Computed values

[r²SCAN] substitutional aluminum on the silicon site in the vicinity of the polar-face 4H-SiC/SiO2 interface, in 4H-SiC, 1.4 Å from C-face SiO2/4H-SiC(000-1) interface 2, site coordinated by 4 C (remark: one site in one model; the same calculation in HSE06 missed its lab check): (0/-1) charge transition level above the VBM of 4H-SiC = 0.61 eV